Calculated properties

| formula | space group | system | theory | remark | result | observed |
|---|---|---|---|---|---|---|
| cubic Cs2Te | Fm-3m | - | r2SCAN+D4 | - | polycrystalline shear modulus in the Voigt-Reuss-Hill approximation 3.93 GPa; Hill-averaged Young's modulus 10.66 GPa; elastic stiffness coefficient c11 18.06 GPa; elastic stiffness coefficient c12 9.34 GPa; elastic stiffness coefficient c44 3.67 GPa | - |
| B2 ZrRu | - | - | PET-OMat-S (machine-learned potential) | - | polycrystalline shear modulus in the Voigt-Reuss-Hill approximation 80.87 GPa; Hill-averaged Young's modulus 211.1 GPa; elastic stiffness coefficient c11 343.5 GPa; elastic stiffness coefficient c12 98.82 GPa; elastic stiffness coefficient c44 60.93 GPa; polycrystalline Poisson's ratio ν (Hill average) 0.305 | - |
| orthorhombic W2IrNi | Pmmm | - | SevenNet-l3i5 (machine-learned potential) | doubtful: it relaxed to a cell whose proportions differ from the given one's by over 8% | polycrystalline shear modulus in the Voigt-Reuss-Hill approximation 67.74 GPa; Hill-averaged Young's modulus 189.8 GPa; polycrystalline Poisson's ratio ν (Hill average) 0.401; longitudinal wave velocity of the polycrystalline aggregate 4.802 km/s; polycrystalline shear wave velocity 1.955 km/s; θD^el 270.3 K | - |
| K2TaNbO6 | Fm-3m | - | DFT (r2SCAN) | - | polycrystalline shear modulus in the Voigt-Reuss-Hill approximation 128.9 GPa; Hill-averaged Young's modulus 319.0 GPa; relative total energy (Amm2 phase taken as zero) 1.83 meV per atom; polycrystalline Poisson's ratio ν (Hill average) 0.237; longitudinal wave velocity of the polycrystalline aggregate 8.012 km/s | - |
| rhombohedral Al2O3 | R-3 | - | CHGNet 0.3.0 (machine-learned potential) | - | polycrystalline shear modulus in the Voigt-Reuss-Hill approximation 97.36 GPa; Hill-averaged Young's modulus 243.9 GPa; elastic stiffness coefficient c11 371.0 GPa; elastic stiffness coefficient c12 129.4 GPa; elastic stiffness coefficient c13 64.38 GPa; elastic stiffness coefficient c33 261.7 GPa | Al2O3 (phase not stated): shear modulus = 155 GPa (ceramic, 99.9% pure), Young's modulus = 386 GPa (ceramic, 99.9% alumina) |
| tetragonal WFe2Al | I4/mmm | - | EAM (force field) | doubtful | polycrystalline shear modulus in the Voigt-Reuss-Hill approximation 63.07 GPa; Hill-averaged Young's modulus 168.6 GPa; maximum phonon frequency at Γ (simulation cell) 318.8 cm⁻¹; polycrystalline Poisson's ratio ν (Hill average) 0.337; longitudinal wave velocity of the polycrystalline aggregate 5.094 km/s; polycrystalline shear wave velocity 2.527 km/s | - |
| HfPdS4 | P2/m | - | rVV10 | - | polycrystalline shear modulus in the Voigt-Reuss-Hill approximation 21.40 GPa; Hill-averaged Young's modulus 54.67 GPa; polycrystalline Poisson's ratio ν (Hill average) 0.277 | - |
| cubic InN | F-43m | - | DFT (PBEsol) | - | polycrystalline shear modulus in the Voigt-Reuss-Hill approximation 53.05 GPa; Hill-averaged Young's modulus 141.0 GPa; E − EWZ 10.71 meV per atom; polycrystalline Poisson's ratio ν (Hill average) 0.329; empirically predicted hardness HV 8.011 GPa; longitudinal wave velocity of the polycrystalline aggregate 5.481 km/s | InN (P63mc): Vickers hardness = 11.2 GPa |
| PbSi5 | C2/m | - | PET-OMat-S (machine-learned potential) | - | polycrystalline shear modulus in the Voigt-Reuss-Hill approximation 39.84 GPa; Hill-averaged Young's modulus 100.0 GPa; polycrystalline Poisson's ratio ν (Hill average) 0.255; longitudinal wave velocity of the polycrystalline aggregate 5.422 km/s; polycrystalline shear wave velocity 3.108 km/s; θD^el 359.8 K | - |
| tetragonal Fe2Co3Ni3 | P-4m2 | - | PET-OMat-S (machine-learned potential) | - | polycrystalline shear modulus in the Voigt-Reuss-Hill approximation 87.04 GPa; Hill-averaged Young's modulus 224.1 GPa; elastic stiffness coefficient c11 235.8 GPa; elastic stiffness coefficient c12 135.9 GPa; elastic stiffness coefficient c13 149.8 GPa; elastic stiffness coefficient c33 238.7 GPa | - |
| rhombohedral ZrMoN2 | R-3m | - | MACE-MPA-0 (machine-learned potential) | - | polycrystalline shear modulus in the Voigt-Reuss-Hill approximation 69.49 GPa; Hill-averaged Young's modulus 189.0 GPa; elastic stiffness coefficient c11 322.7 GPa; elastic stiffness coefficient c12 179.5 GPa; elastic stiffness coefficient c13 188.0 GPa; elastic stiffness coefficient c33 272.6 GPa | - |
| cubic Li2AgAu | Fm-3m | - | PET-OMat-S (machine-learned potential) | - | polycrystalline shear modulus in the Voigt-Reuss-Hill approximation 10.94 GPa; Hill-averaged Young's modulus 30.52 GPa; elastic stiffness coefficient c11 49.50 GPa; elastic stiffness coefficient c12 47.98 GPa; elastic stiffness coefficient c44 32.89 GPa; polycrystalline Poisson's ratio ν (Hill average) 0.395 | - |
| rhombohedral CsRbBr2 | R-3m | - | DFT (PBE) | - | polycrystalline shear modulus in the Voigt-Reuss-Hill approximation 5.68 GPa; Hill-averaged Young's modulus 14.54 GPa; elastic stiffness coefficient c11 18.04 GPa; elastic stiffness coefficient c12 6.32 GPa; elastic stiffness coefficient c13 8.58 GPa | - |
| rhombohedral Mg2ZrSiO6 | R3 | - | rigid-ion Morse (force field) | - | polycrystalline shear modulus in the Voigt-Reuss-Hill approximation 74.04 GPa; Hill-averaged Young's modulus 192.2 GPa; elastic stiffness coefficient c11 331.8 GPa; elastic stiffness coefficient c12 143.6 GPa; elastic stiffness coefficient c13 74.27 GPa; elastic stiffness coefficient c33 226.0 GPa | - |
| trigonal In3PAs2 | P3m1 | - | GFN1-xTB (tight binding) | - | polycrystalline shear modulus in the Voigt-Reuss-Hill approximation 15.96 GPa; Hill-averaged Young's modulus 43.84 GPa; elastic stiffness coefficient c11 82.17 GPa; elastic stiffness coefficient c12 47.47 GPa; elastic stiffness coefficient c13 42.02 GPa; elastic stiffness coefficient c33 90.69 GPa | - |
| trigonal HfTiNbN3 | P3m1 | - | PET-MAD-S 1.6 (machine-learned potential) | - | polycrystalline shear modulus in the Voigt-Reuss-Hill approximation 126.6 GPa; Hill-averaged Young's modulus 320.7 GPa; elastic stiffness coefficient c11 375.6 GPa; elastic stiffness coefficient c12 118.9 GPa; elastic stiffness coefficient c13 176.9 GPa; elastic stiffness coefficient c33 366.7 GPa | - |
| hexagonal ScInN2 | P-6m2 | - | DFT (PBEsol) | - | polycrystalline shear modulus in the Voigt-Reuss-Hill approximation 60.86 GPa; Hill-averaged Young's modulus 161.8 GPa; elastic stiffness coefficient c11 222.9 GPa; elastic stiffness coefficient c12 155.8 GPa; elastic stiffness coefficient c13 103.3 GPa | - |
| hexagonal Ta2NbC3 | P-6m2 | - | PET-OMAD-S (machine-learned potential) | - | polycrystalline shear modulus in the Voigt-Reuss-Hill approximation 122.8 GPa; Hill-averaged Young's modulus 319.3 GPa; elastic stiffness coefficient c11 431.6 GPa; elastic stiffness coefficient c12 148.5 GPa; elastic stiffness coefficient c13 165.2 GPa; elastic stiffness coefficient c33 614.6 GPa | - |
| orthorhombic Sr2CuTl2O6 | Cmce | - | MACE-MPA-0 (machine-learned potential) | - | polycrystalline shear modulus in the Voigt-Reuss-Hill approximation 38.84 GPa; Hill-averaged Young's modulus 98.58 GPa | - |
| 1T-ZrSe2 | P-3m1 | on the lattice of SnSe2 | PBE+D3(BJ) | - | polycrystalline shear modulus in the Voigt-Reuss-Hill approximation 23.66 GPa; Hill-averaged Young's modulus 55.99 GPa; elastic stiffness coefficient c11 95.86 GPa; elastic stiffness coefficient c12 15.27 GPa; elastic stiffness coefficient c13 7.06 GPa | - |
| Ta5TiC2N4 | Cm | - | PET-OMat-S (machine-learned potential) | - | polycrystalline shear modulus in the Voigt-Reuss-Hill approximation 163.5 GPa; Hill-averaged Young's modulus 411.7 GPa; polycrystalline Poisson's ratio ν (Hill average) 0.259; longitudinal wave velocity of the polycrystalline aggregate 6.395 km/s; polycrystalline shear wave velocity 3.647 km/s; θD^el 532.7 K | - |
| tetragonal La2PN | P4/mmm | - | DFT (PBE) | - | polycrystalline shear modulus in the Voigt-Reuss-Hill approximation 53.55 GPa; Hill-averaged Young's modulus 131.8 GPa; elastic stiffness coefficient c11 152.3 GPa; elastic stiffness coefficient c12 53.25 GPa; elastic stiffness coefficient c13 38.51 GPa; elastic stiffness coefficient c33 166.9 GPa | - |
| orthorhombic InGa2Sb3 | C222 | - | PET-OMat-S+D3(BJ) (machine-learned potential) | - | polycrystalline shear modulus in the Voigt-Reuss-Hill approximation 23.41 GPa; Hill-averaged Young's modulus 60.09 GPa; polycrystalline Poisson's ratio ν (Hill average) 0.283; empirically predicted hardness HV 3.535 GPa; longitudinal wave velocity of the polycrystalline aggregate 3.729 km/s; polycrystalline shear wave velocity 2.050 km/s | - |
| tetragonal Zn2SSe | P-4m2 | - | Stillinger-Weber (force field) | - | polycrystalline shear modulus in the Voigt-Reuss-Hill approximation 35.23 GPa; Hill-averaged Young's modulus 92.76 GPa; relative total energy (Cm phase taken as zero) 1.41 meV per atom | - |
| hexagonal GaN | P-6m2 | - | rev-vdW-DF2 | - | polycrystalline shear modulus in the Voigt-Reuss-Hill approximation 44.51 GPa; Hill-averaged Young's modulus 113.9 GPa; elastic stiffness coefficient c11 402.3 GPa; elastic stiffness coefficient c12 206.3 GPa; elastic stiffness coefficient c13 18.29 GPa | GaN (P63mc): Young's modulus = 295 GPa (nanoindentation); GaN (wurtzite, P63mc): shear modulus = 121 GPa (single crystal, indentation) |
| Lu3GaO6 | R3 | - | MACE-MPA-0+D3(BJ) (machine-learned potential) | - | polycrystalline shear modulus in the Voigt-Reuss-Hill approximation 69.82 GPa; Hill-averaged Young's modulus 183.3 GPa; elastic stiffness coefficient c11 289.5 GPa; elastic stiffness coefficient c12 148.3 GPa; elastic stiffness coefficient c13 105.6 GPa; elastic stiffness coefficient c33 205.2 GPa | - |
| cubic perovskite YAlO3 | Pm-3m | - | DFT (PBE) | - | polycrystalline shear modulus in the Voigt-Reuss-Hill approximation 137.7 GPa; Hill-averaged Young's modulus 336.4 GPa; relative total energy (R-3c phase taken as zero) 104.0 meV per atom | - |
| Li3NO4 | Pnma | - | MACE-MPA-0+D3(BJ) (machine-learned potential) | - | polycrystalline shear modulus in the Voigt-Reuss-Hill approximation 37.34 GPa; Hill-averaged Young's modulus 94.22 GPa; polycrystalline Poisson's ratio ν (Hill average) 0.262; longitudinal wave velocity of the polycrystalline aggregate 7.195 km/s; polycrystalline shear wave velocity 4.087 km/s; θD^el 646.1 K | - |
| rhombohedral Y2Te2S | R-3m | - | PBE+D3(BJ) | - | polycrystalline shear modulus in the Voigt-Reuss-Hill approximation 22.16 GPa; Hill-averaged Young's modulus 54.00 GPa; elastic stiffness coefficient c11 75.45 GPa; elastic stiffness coefficient c12 15.82 GPa; elastic stiffness coefficient c13 14.00 GPa | - |
| monoclinic Ga8Te2Se5S | Pm | - | MACE-MPA-0+D3(BJ) (machine-learned potential) | - | polycrystalline shear modulus in the Voigt-Reuss-Hill approximation 19.47 GPa; Hill-averaged Young's modulus 49.05 GPa | - |
| orthorhombic ZrTi3O8 | Cmmm | - | rigid-ion Morse (force field) | - | polycrystalline shear modulus in the Voigt-Reuss-Hill approximation 129.7 GPa; Hill-averaged Young's modulus 328.3 GPa; polycrystalline Poisson's ratio ν (Hill average) 0.266; longitudinal wave velocity of the polycrystalline aggregate 9.461 km/s; polycrystalline shear wave velocity 5.340 km/s; θD^el 794.1 K | - |
| trigonal TiSiO4 | P-3m1 | - | rigid-ion Morse (force field) | - | polycrystalline shear modulus in the Voigt-Reuss-Hill approximation 35.34 GPa; Hill-averaged Young's modulus 95.52 GPa; elastic stiffness coefficient c11 152.8 GPa; elastic stiffness coefficient c12 82.86 GPa; elastic stiffness coefficient c13 74.80 GPa; elastic stiffness coefficient c33 198.4 GPa | - |